Computed values

PbGeSi6C6Sn2 [Pm] by r²SCAN -> mass per unit volume 5.261 g/cm3, avg. NN distance r_NN 1.978 Å, a 5.966 Å, unit cell dimension b 3.212 Å, c lattice constant 12.50 Å, ∠(a, c) of the conventional cell 93.05 deg
CoNi3Si4 [Pm], neutral missing nickel atom (site 1 of 3), 32-atom supercell by PBE -> density of states within about 0.4 eV of the Fermi energy 0.288 states/eV per atom
TiNbGe4 [F222] by PBE -> a 5.059 Å, unit cell dimension b 8.698 Å, c lattice constant 8.884 Å, mass per unit volume 7.328 g/cm3, avg. NN distance r_NN 2.651 Å, shortest nearest-neighbor distance 2.645 Å
TiSnS2Te2 [P3m1], chlorine-on-sulfur substitution (next to 3 Sn), 1 in every 8 substituted by LDA -> density of states within about 0.4 eV of the Fermi energy 0.489 states/eV per atom
TiSn3S7Se [Cm] by r2SCAN+rVV10 -> theoretical smallest valence-to-conduction band gap at the same k-point 0.667 eV
YSc4N5 [I4/mmm], hafnium-on-yttrium substitution, 1 in every 5 substituted by r²SCAN -> a 3.236 Å, c lattice constant 22.81 Å, average distance from the dopant site to its 6 nearest neighbors 2.222 Å, volumetric strain based on volume per atom -1.357 %
magnesium dicarbide (001) [I4/mmm], thickness t = 8.4 Å by PBE -> EA 4.12 eV
HfSnS2Se2 [P2/m], 2D sheet, 2L by MS2 -> vacuum work function 6.10 eV
CuPt-ordered In2AsSb (11-20), thickness t = 4.5 Å by PBE -> EA 3.52 eV
rock salt zinc monoxide (110) [Fm-3m], thickness t = 10.7 Å by PBE+D3(BJ) -> vacuum work function 5.12 eV [experimental value: ZnO (phase not stated): work function = 4.4 eV (powder, before Cs deposition)]
dimanganese phosphide [P-62m] by PBE -> a 6.086 Å, c lattice constant 3.269 Å [experimental value: a = 6.09, c = 3.46 Å (C22 type)]
Ni2Al5 [C2/m] by EAM (force field) (remark: doubtful: it relaxed to a cell whose proportions differ from the given one's by over 8%; without LO-TO splitting) -> highest optical phonon frequency at Γ 382 cm-1
disilver selenide (100) [Cmcm], thickness t = 4.6 Å by PBEsol -> EA 3.74 eV
B11 TiAg [P4/nmm], (100) surface, 5.8 Å film by PBE -> avg. NN distance r_NN 2.772 Å, geometric slab thickness excluding atomic radii 4.366 Å, shortest nearest-neighbor distance 2.687 Å
PtPdNi2Si4 [Pm], neutral Ni-on-Pd antisite, 32-atom cell, from the pure elements by PBE -> defect formation enthalpy ΔH_f -0.02 eV
Ti3VO8 [Cm] by PBE -> cell volume per atom 12.1 Å3/atom